| formula | system | theory | remark | result |
|---|---|---|---|---|
| protonolysis reaction GeH3OH(g) + H2O(g) → GeH2(OH)2(g) + H2(g) | - | ωB97X-D3(BJ) | - | activation entropy at 298 K and 1 bar relative to the separated reactants on the singlet surface -149.3 J/(mol K); ΔZPVE from the separated reactants to the singlet TS -1.3 kJ/mol |
| gas-phase protolysis MoO2(acac)2 + HN(CH3)2 → MoO2(N(CH3)2)(acac) + Hacac | Hacac: acetylacetone (enol), acac: acetylacetonate | ωB97X-D3(BJ) | - | activation entropy at 298 K and 1 bar relative to the separated reactants on the singlet surface -186.7 J/(mol K); ΔZPVE from the separated reactants to the singlet TS 0.2 kJ/mol |
| abstraction Ti(CH3)Cl3(g) + H(g) → Ti(CH2)Cl3(g) + H2(g) | - | ωB97X-D3(BJ) | - | entropy of activation at 298 K with respect to the free reactants (doublet channel, 1 bar standard state) -86.4 J/(mol K); zero-point vibrational energy contribution to the enthalpy of activation from separated reactants along the doublet path -6.6 kJ/mol |
| protonolysis reaction SnClF3(g) + HF(g) → SnF4(g) + HCl(g) | - | ωB97X-D3(BJ) | - | activation entropy at 298 K and 1 bar relative to the separated reactants on the singlet surface -139.5 J/(mol K); ΔZPVE from the separated reactants to the singlet TS -3.6 kJ/mol |
| gas-phase oxidative addition of SiH2Cl2 to Rh(Me-amd)(CO)2 to give RhH(Me-amd)(SiHCl2)(CO)2 | Me-amd: N,N'-dimethylacetamidinate | ωB97X-D3(BJ) | - | activation entropy at 298 K and 1 bar relative to the separated reactants on the singlet surface -180.3 J/(mol K); ΔZPVE from the separated reactants to the singlet TS 0.7 kJ/mol |
| abstraction RhH(CO)4(g) + F(g) → Rh(CO)4(g) + HF(g) | - | ωB97X-D3(BJ) | - | entropy of activation at 298 K with respect to the free reactants (doublet channel, 1 bar standard state) -100.7 J/(mol K); zero-point vibrational energy contribution to the enthalpy of activation from separated reactants along the doublet path -4.3 kJ/mol |
| gas-phase reaction SiH2Br2 + SiH4 ⟶ 2 SiH3Br | - | ωB97X-D3(BJ) | - | activation entropy at 298 K and 1 bar relative to the separated reactants on the singlet surface -131.7 J/(mol K); ΔZPVE from the separated reactants to the singlet TS 6.7 kJ/mol |
| the gas-phase protolysis TiCpCl3 + N2H4 → Ti(NH2NH)Cl3 + CpH | - | ωB97X-D3(BJ) | - | activation entropy at 298 K and 1 bar relative to the separated reactants on the singlet surface -190.7 J/(mol K); ΔZPVE from the separated reactants to the singlet TS -10.6 kJ/mol |
| the gas-phase abstraction Ni(tmeda)Cl2 + F → Ni(CH3N(CH3)CH2CHN(CH3)CH3)Cl2 + HF | tmeda: tetramethylethylenediamine | ωB97X-D3(BJ) | spin-contaminated | entropy of activation at 298 K with respect to the free reactants (doublet channel, 1 bar standard state) -111.9 J/(mol K); zero-point vibrational energy contribution to the enthalpy of activation from separated reactants along the doublet path -9.2 kJ/mol |
| protonolysis reaction Ti(NH2)2Br2(g) + NH3(g) → Ti(NH2)3Br(g) + HBr(g) | - | ωB97X-D3(BJ) | - | activation entropy at 298 K and 1 bar relative to the separated reactants on the singlet surface -151.1 J/(mol K); ΔZPVE from the separated reactants to the singlet TS -5.8 kJ/mol |
| protonolysis reaction GeH4(g) + CH3CH(CH3)OH(g) → GeH3OCH(CH3)2(g) + H2(g) | - | ωB97X-D3(BJ) | - | activation entropy at 298 K and 1 bar relative to the separated reactants on the singlet surface -143.6 J/(mol K); ΔZPVE from the separated reactants to the singlet TS -6.2 kJ/mol |
| silyl-transfer reaction InF3 + Si2Cl6 → In(SiCl3)F2 + SiCl3F in the gas phase | - | ωB97X-D3(BJ) | - | activation entropy at 298 K and 1 bar relative to the separated reactants on the singlet surface -158.3 J/(mol K); ΔZPVE from the separated reactants to the singlet TS 0.2 kJ/mol |
| protonolysis reaction MoOCl3(g) + N2H4(g) → MoO(NH2NH)Cl2(g) + HCl(g) | - | ωB97X-D3(BJ) | - | entropy of activation at 298 K with respect to the free reactants (doublet channel, 1 bar standard state) -187.3 J/(mol K); zero-point vibrational energy contribution to the enthalpy of activation from separated reactants along the doublet path -2.6 kJ/mol |
| protonolysis reaction MoO2I2(g) + H2O2(g) → MoO2(OOH)I(g) + HI(g) | - | ωB97X-D3(BJ) | - | activation entropy at 298 K and 1 bar relative to the separated reactants on the singlet surface -172.7 J/(mol K); ΔZPVE from the separated reactants to the singlet TS -9.6 kJ/mol |
| protonolysis reaction VCl4(g) + CH3OH(g) → V(CH3O)Cl3(g) + HCl(g) | - | ωB97X-D3(BJ) | - | entropy of activation at 298 K with respect to the free reactants (doublet channel, 1 bar standard state) -143.0 J/(mol K); zero-point vibrational energy contribution to the enthalpy of activation from separated reactants along the doublet path -9.6 kJ/mol |
| protonolysis reaction ZnH(C2H5)(g) + H2(g) → ZnH2(g) + C2H6(g) | - | ωB97X-D3(BJ) | - | activation entropy at 298 K and 1 bar relative to the separated reactants on the singlet surface -105.0 J/(mol K); ΔZPVE from the separated reactants to the singlet TS 6.8 kJ/mol |
| protonolysis reaction NbH2Cl3(g) + H2(g) → NbH3Cl2(g) + HCl(g) | - | ωB97X-D3(BJ) | - | activation entropy at 298 K and 1 bar relative to the separated reactants on the singlet surface -124.6 J/(mol K); ΔZPVE from the separated reactants to the singlet TS 10.3 kJ/mol |
| protonolysis reaction TiF4(g) + CH3CH2OH(g) → Ti(CH3CH2O)F3(g) + HF(g) | - | ωB97X-D3(BJ) | - | activation entropy at 298 K and 1 bar relative to the separated reactants on the singlet surface -155.2 J/(mol K); ΔZPVE from the separated reactants to the singlet TS -4.5 kJ/mol |
| gas-phase abstraction Mo((CH3)3CN)2Cl2 + CH3 → Mo((CH3)3CN)2Cl + CH3Cl | - | ωB97X-D3(BJ) | - | entropy of activation at 298 K with respect to the free reactants (doublet channel, 1 bar standard state) -128.3 J/(mol K); zero-point vibrational energy contribution to the enthalpy of activation from separated reactants along the doublet path 11.2 kJ/mol |
| gas-phase addition reaction of MoO2Br2 with HBr giving MoO(OH)Br3 | - | ωB97X-D3(BJ) | - | activation entropy at 298 K and 1 bar relative to the separated reactants on the singlet surface -148.0 J/(mol K); ΔZPVE from the separated reactants to the singlet TS -0.1 kJ/mol |
| ligand exchange V(N(CH3)2)4 + Si2H6 → VH(N(CH3)2)3 + CH3N(CH3)SiH2SiH3 in the gas phase | - | ωB97X-D3(BJ) | - | entropy of activation at 298 K with respect to the free reactants (doublet channel, 1 bar standard state) -195.9 J/(mol K); zero-point vibrational energy contribution to the enthalpy of activation from separated reactants along the doublet path 13.9 kJ/mol |
| the gas-phase protolysis BBr3 + (CH3)2NNH2 → BBr2NHN(CH3)2 + HBr | - | ωB97X-D3(BJ) | - | activation entropy at 298 K and 1 bar relative to the separated reactants on the singlet surface -174.4 J/(mol K); ΔZPVE from the separated reactants to the singlet TS -3.0 kJ/mol |
| gas-phase reaction MoCp2 + C6H5OH → MoH(OC6H5)Cp2 | second reactant: a molecular model of a phenolic hydroxyl; surface modeled: an oxidised carbon mask, or a resist | ωB97X-D3(BJ) | - | activation entropy at 298 K and 1 bar relative to the separated reactants on the singlet surface -197.9 J/(mol K); ΔZPVE from the separated reactants to the singlet TS -2.1 kJ/mol |
| the gas-phase oxidative addition Rh(EtCp) + CH3OH → RhH(CH3O)(EtCp) | - | ωB97X-D3(BJ) | - | activation entropy ΔS‡ at 298 K and 1 bar (triplet pathway, relative to isolated reactants) -162.9 J/(mol K); ZPE term in the triplet-channel enthalpy barrier referenced to infinitely separated reactants -9.3 kJ/mol |
| gas-phase protolysis Si(CH3)(N(CH3)2)(NH2)2 + NH3 → Si(N(CH3)2)(NH2)3 + CH4 | - | ωB97X-D3(BJ) | - | activation entropy at 298 K and 1 bar relative to the separated reactants on the singlet surface -166.4 J/(mol K); ΔZPVE from the separated reactants to the singlet TS -0.5 kJ/mol |
| gas-phase silylation MoCp2Cl2 + SiH4 → Mo(SiH3)CpCl2 + CpH | - | ωB97X-D3(BJ) | - | activation entropy at 298 K and 1 bar relative to the separated reactants on the singlet surface -149.0 J/(mol K); ΔZPVE from the separated reactants to the singlet TS -0.8 kJ/mol |
| gas-phase reaction between ScCl3 and GeH3 yielding ScCl2 and GeH3Cl by abstraction | - | ωB97X-D3(BJ) | - | entropy of activation at 298 K with respect to the free reactants (doublet channel, 1 bar standard state) -147.2 J/(mol K); zero-point vibrational energy contribution to the enthalpy of activation from separated reactants along the doublet path 8.5 kJ/mol |
| gas-phase ligand exchange MoO2(acac)2 + Al(CH3)2Cl → MoO2(acac)Cl + Al(acac)(CH3)2 | acac: acetylacetonate | ωB97X-D3(BJ) | - | activation entropy at 298 K and 1 bar relative to the separated reactants on the singlet surface -199.3 J/(mol K); ΔZPVE from the separated reactants to the singlet TS 6.5 kJ/mol |
| the gas-phase abstraction MoH2(EtCp)2 + H → MoH2(cyclo[C(CHCH3)CHCHCHCH])(EtCp) + H2 | - | ωB97X-D3(BJ) | - | entropy of activation at 298 K with respect to the free reactants (doublet channel, 1 bar standard state) -97.8 J/(mol K); zero-point vibrational energy contribution to the enthalpy of activation from separated reactants along the doublet path -6.9 kJ/mol |
| protolytic ligand substitution of RhCl(CO)2(g) with CH3C(O)OH(g) that produces Rh(CH3C(O)O)(CO)2(g) and releases HCl(g) | - | ωB97X-D3(BJ) | - | activation entropy at 298 K and 1 bar relative to the separated reactants on the singlet surface -179.0 J/(mol K); ΔZPVE from the separated reactants to the singlet TS -7.4 kJ/mol |
| gas-phase oxidative addition of SiH2Cl2 at the iridium complex Ir(acac)(cod) to form Ir(SiH2Cl)(acac)(cod)Cl | acac: acetylacetonate, cod: 1,5-cyclooctadiene | ωB97X-D3(BJ) | - | activation entropy at 298 K and 1 bar relative to the separated reactants on the singlet surface -195.8 J/(mol K); ΔZPVE from the separated reactants to the singlet TS 6.0 kJ/mol |
| protonolysis reaction MoOCl2I2(g) + HI(g) → MoOClI3(g) + HCl(g) | - | ωB97X-D3(BJ) | - | activation entropy at 298 K and 1 bar relative to the separated reactants on the singlet surface -161.7 J/(mol K); ΔZPVE from the separated reactants to the singlet TS 0.6 kJ/mol |